At the r2SCAN meta-GGA level, a (0001) slab of corundum-type Ga2O3 (t_film = 9.0 Å) shows a surface energy of 1.27 J/m2.

According to EAM (force field), a (010) slab of Co1 Fe1 Pt2 (Cm) (t_film = 4.0 Å) has a surface energy of 2.85 J/m2.

According to r²SCAN+SOC, the (10-10) surface of Hf6PdGa2 (P-62m) (13.5 Å film) (remark: doubtful: it includes the strain energy of another functional's geometry) has a surface energy of 2.11 J/m2.

At the r2SCAN meta-GGA level, a (010) slab of C5 Hf3 Nb1 V1 (Imm2) (t_film = 4.5 Å) shows a surface energy of 1.79 J/m2.

At the HSE06 hybrid DFT level, a (110) slab of Cu1 Fe2 Ni3 (P4/mmm) (t_film = 5.3 Å) (remark: doubtful: it includes the strain energy of another functional's geometry) shows a surface energy of 1.78 J/m2.

According to vdW-DF, a (100) slab of Cd2 Mg1 S1 Se2 (Imm2) (t_film = 12.6 Å) (remark: doubtful: it includes the strain energy of another functional's geometry) has a surface energy of 0.47 J/m2.

At the r2SCAN meta-GGA level, the (010) surface of Li3TaO4 (C2/m) (4.6 Å film) shows a surface energy of 2.04 J/m2.

At the DFT (PBEsol) level, a (10-10) slab of At3 Cs1 K2 (P-3m1) (t_film = 13.5 Å) shows a surface energy of 0.25 J/m2.

According to r²SCAN+rVV10, a (110) slab of Ni1 Pb1 Th1 (F-43m) (t_film = 11.6 Å) has a surface energy of 1.58 J/m2.

According to DFT (PBEsol), a (001) slab of O1 Zn2 Zr3 (P4132) (t_film = 3.6 Å) has a surface energy of 2.02 J/m2.

At the WC level, a (110) slab of Pt1 Rh1 (I41/amd) (t_film = 9.5 Å) (remark: doubtful: it includes the strain energy of another functional's geometry) shows a surface energy of 2.52 J/m2.

According to WC, a (11-20) slab of Ag2 Na1 Se2 Tl1 (P-3m1) (t_film = 8.9 Å) (remark: doubtful: it includes the strain energy of another functional's geometry) has a surface energy of 0.39 J/m2.

According to HSEsol, a (10-10) slab of 211 MAX phase Hf2AlC (t_film = 11.2 Å) (remark: doubtful: it includes the strain energy of another functional's geometry) has a surface energy of 2.79 J/m2.

At the MACE-MPA-0 (machine-learned potential) level, a (100) slab of Ge3 O8 Zn2 (C2/m) (t_film = 4.8 Å) shows a surface energy of 0.60 J/m2.

At the HSE06 hybrid DFT level, a (11-20) slab of Ag2 Co1 Cu1 (R3m) (t_film = 4.1 Å) (remark: doubtful: it includes the strain energy of another functional's geometry) shows a surface energy of 1.06 J/m2.

According to r2SCAN meta-GGA, a (10-10) slab of Ca1 In1 Mg1 (P-62m) (t_film = 20.7 Å) has a surface energy of 0.90 J/m2.

According to r2SCAN meta-GGA, a (001) slab of Co1 La3 (Pnma) (t_film = 13.0 Å) has a surface energy of 0.88 J/m2.

According to HSE06 hybrid DFT, a (11-20) slab of Cr3 N1 (P6322) (t_film = 6.9 Å) (remark: doubtful: it includes the strain energy of another functional's geometry) has a surface energy of 2.75 J/m2.

At the HSE06 hybrid DFT level, the (110) surface of AuAlS2 (P2/c) (15.7 Å film) shows a surface energy of 0.57 J/m2.

At the r²SCAN+rVV10 level, the (111) surface of Sc6Al2O (Fm-3m) (15.2 Å film) shows a surface energy of 1.57 J/m2.

At the PET-OMat-S (machine-learned potential) level, the (001) surface of Ca6Zn5Sn (Immm) (7.7 Å film) shows a surface energy of 0.56 J/m2.

At the DFT (PBEsol) level, a (110) slab of Ru3 Ti2 Y1 (P4/mmm) (t_film = 6.6 Å) shows a surface energy of 2.22 J/m2.

According to HSE06 hybrid DFT, a (001) slab of Se1 Sr3 Te2 (Immm) (t_film = 6.9 Å) has a surface energy of 0.61 J/m2.

At the PET-OMat-S (machine-learned potential) level, a (11-20) slab of Cu2 In1 Ir1 Sc4 (R-3m) (t_film = 11.6 Å) shows a surface energy of 1.14 J/m2.

According to HSE06 hybrid DFT, a (010) slab of Ag2 Ba1 Ge1 S4 (I222) (t_film = 10.3 Å) has a surface energy of 0.26 J/m2.

At the MS-PBEl level, a (10-10) slab of NiAs-type CoS (t_film = 14.3 Å) (remark: doubtful: it includes the strain energy of another functional's geometry) shows a surface energy of 0.57 J/m2.

According to BEEF-vdW, a (100) slab of Ag2 Au1 Se4 Si1 (I-42m) (t_film = 14.4 Å) (remark: doubtful: it includes the strain energy of another functional's geometry) has a surface energy of 0.24 J/m2.

At the PET-OMat-S (machine-learned potential) level, a (10-10) slab of Cu1 Rh4 Sc3 (R-3m) (t_film = 5.1 Å) shows a surface energy of 1.72 J/m2.

At the r2SCAN meta-GGA level, a (110) slab of Mo1 Ru2 (C2/m) (t_film = 5.2 Å) shows a surface energy of 3.12 J/m2.

According to r²SCAN+rVV10, a (110) slab of In4 Ni3 (C2/m) (t_film = 7.8 Å) (remark: doubtful: it includes the strain energy of another functional's geometry) has a surface energy of 1.36 J/m2.

According to r²SCAN+D3(BJ)-ATM, a (010) slab of In1 N6 Sc2 Y3 (Cmmm) (t_film = 21.3 Å) has a surface energy of 1.32 J/m2.

According to DFT-LDA, a (010) slab of Ge1 Ni2 Si1 (Pmc21) (t_film = 16.9 Å) (remark: doubtful: it includes the strain energy of another functional's geometry) has a surface energy of 2.50 J/m2.